Calculated properties

beta-Si3N4 (P6_3/m), rhenium substitutional on silicon (Re(Si)), most favourable atomic arrangement for each defect charge / HSE06 (remark: not checked against measurements) / lowest principal value of the elastic dipole tensor for q = -1, E_F = E_VBM (positive = expansive) 5.3 eV / intermediate principal value of the elastic dipole tensor (positive = expansive) for charge state -1, Fermi level at the VBM 17.1 eV / P_max(q = -1, E_F = E_VBM), largest eigenvalue of the elastic dipole tensor (positive = expansion) 18.3 eV
AlN, complex formed by a boron substitutional on aluminum and an aluminum vacancy defect (B(Al)–Vac(Al)), most favourable atomic arrangement for each defect charge / r2SCAN (remark: not checked against measurements) / lowest principal value of the elastic dipole tensor for q = -2, E_F = E_VBM (positive = expansive) -20.3 eV / intermediate principal value of the elastic dipole tensor (positive = expansive) for charge state -2, Fermi level at the VBM -0.4 eV / P_max(q = -2, E_F = E_VBM), largest eigenvalue of the elastic dipole tensor (positive = expansion) 4.3 eV
monoclinic HfO2 (P2_1/c), complex formed by a magnesium substitutional on hafnium and an oxygen vacancy defect (Mg(Hf)–Vac(O)), most favourable atomic arrangement for each defect charge / HSE06 (remark: not checked against measurements) / lowest principal value of the elastic dipole tensor for q = -2, E_F = E_VBM (positive = expansive) -4.9 eV / intermediate principal value of the elastic dipole tensor (positive = expansive) for charge state -2, Fermi level at the VBM -3.0 eV / P_max(q = -2, E_F = E_VBM), largest eigenvalue of the elastic dipole tensor (positive = expansion) 6.1 eV
4H-SiC (P6_3mc), tungsten substitutional on silicon (W(Si)), most favourable atomic arrangement for each defect charge / r2SCAN (remark: not checked against measurements) / lowest principal value of the elastic dipole tensor for q = +1, E_F = E_VBM (positive = expansive) 3.0 eV / intermediate principal value of the elastic dipole tensor (positive = expansive) for charge state +1, Fermi level at the VBM 11.1 eV / P_max(q = +1, E_F = E_VBM), largest eigenvalue of the elastic dipole tensor (positive = expansion) 14.0 eV
Si, complex formed by substitutional nitrogen and an interstitial fluorine atom (N(Si)–F(i)), most favourable atomic arrangement for each defect charge / r2SCAN / minimum principal component of the elastic dipole tensor for q = 0 (positive = expansive) -16.4 eV / intermediate eigenvalue of the elastic dipole tensor in charge state 0 (positive for lattice expansion) -15.0 eV / largest eigenvalue of the defect force-dipole tensor at charge 0 (positive when the defect expands the lattice) 14.5 eV
α-Al2O3 (R-3c), complex formed by a zinc substitutional on aluminum and an aluminum vacancy defect (Zn(Al)–Vac(Al)), at the lowest point of the migration energy curve / HSE06 (remark: the pair may not be bound; a rival form or path lies close; not checked against measurements) / lowest principal value of the elastic dipole tensor for q = -4, E_F = E_VBM (positive = expansive) 2.7 eV / intermediate principal value of the elastic dipole tensor (positive = expansive) for charge state -4, Fermi level at the VBM 31.6 eV / P_max(q = -4, E_F = E_VBM), largest eigenvalue of the elastic dipole tensor (positive = expansion) 34.2 eV
zinc-blende Si0.5Ge0.5, complex formed by an interstitial fluorine atom and an interstitial hydrogen atom (F(i)–H(i)), chemically ordered alloy, most stable configuration at every charge state / HSE06 (remark: not checked against measurements) / minimum principal component of the elastic dipole tensor for q = 0 (positive = expansive) 8.2 eV / intermediate eigenvalue of the elastic dipole tensor in charge state 0 (positive for lattice expansion) 8.2 eV / largest eigenvalue of the defect force-dipole tensor at charge 0 (positive when the defect expands the lattice) 11.2 eV
GaN, complex formed by a zinc substitutional on gallium and a gallium vacancy defect (Zn(Ga)–Vac(Ga)), at the lowest point of the migration energy curve / r2SCAN (remark: the pair may not be bound; a rival form or path lies close; not checked against measurements) / lowest principal value of the elastic dipole tensor for q = -4, E_F = E_VBM (positive = expansive) 5.8 eV / intermediate principal value of the elastic dipole tensor (positive = expansive) for charge state -4, Fermi level at the VBM 5.8 eV / P_max(q = -4, E_F = E_VBM), largest eigenvalue of the elastic dipole tensor (positive = expansion) 15.5 eV